Computed values

Task: estimate the r2SCAN+rVV10 result for Ba,Nb-codoped polar orthorhombic HfO2 (Pca2₁) with 6.25% Ba and 12.5% Nb on the cation sites (stress-free, one quasi-random Hf26Nb4Ba2O64 cell).
Answer: mean atomic charge of Nb from Bader analysis 2.87 e, mean atomic charge of Hf from Bader analysis 2.72 e, mean atomic charge of Ba from Bader analysis 1.53 e and mean atomic charge of O from Bader analysis -1.33 e

Q: What does PBEsol on r2SCAN+rVV10 geometries give for a perovskite cell of 8 BaTiO3 units with co-substitution of 2 Ba by Nd and 2 Ti by Al (one quasi-random cell, stress-free, space group Cm, pseudocubic axes a ≤ b ≤ c) (remark: not checked against measurements)?
A: The mean Born dynamical charge of oxygen in the a direction is -3.04 e, the mean Born effective charge Z*bb of O is -2.96 e and the site-averaged BEC of O along c is -2.96 e.

Q: What does PBEsol ΔSCF on r2SCAN+rVV10 geometries give for an In atom (in C2H6In; bonded to 2 C, and to 2 O of the surface) of the adsorbed product of the step O-H* + InMe3 → O-InMe2* + CH4 on low quartz SiO2(10-10) with 7.6 vicinal hydroxyls per nm² (coverage 0.76 per nm²) (remark: not checked against measurements; the product may have lower forms)?
A: The In 3d5/2 binding energy shift relative to In bonded to 3 C in gas-phase trimethylindium is 0.03 eV.

Task: estimate the PBEsol result for a 5-atom molybdenum nucleus on the clean monoclinic ZrO2(-111) surface (lowest form found, unreacted with the surface) (remark: the same calculation in r2SCAN+rVV10 missed its lab check).
Answer: energy per atom relative to the bulk metal 2.41 eV, E_bind per atom, free-atom reference (positive = stable) 4.71 eV and energy cost of dividing into two surface-bound clusters with 3 and 2 atoms 3.21 eV